DFT results

* (001) germanium with a nitrided GeO2 dielectric, added P atom (bonded to 3 O at 1.60 to 1.64 Å; 5.1 Å into the amorphous GeO2 from the interface) at a Ge dangling bond (backed by three O) with P in place of the Ge (charge 0; 5.1 Å into the amorphous GeO2 from the interface) in a stack: HSE06 ΔSCF (remark: atoms' shifts narrowly missed their lab check; one small model of the interface) core-level P 2p3/2 binding energy (from the valence band maximum of Ge, calibrated to one measured line) 132.02 eV
* pristine molybdenum (110) substrate, P atom (bonded to 3 O and C) of intact adsorbed BuPO3H2, 0.65 nm⁻² coverage: RPBE ΔSCF on r²SCAN+rVV10 geometries (remark: its lab check passed, but had no case like this) core-level P 2p3/2 binding energy (from the Fermi level, calibrated to one measured line) 134.21 eV
* H/Ru(0001) (1 ML, fcc hollow), P atom (bonded to 3 Cl, and to Ru of the surface) of intact adsorbed PCl3, 0.99 nm⁻² coverage: r²SCAN ΔSCF on r²SCAN+rVV10 geometries (remark: its lab check passed, but had no case like this) core-level P 2p3/2 binding energy (from the Fermi level, calibrated to one measured line) 132.43 eV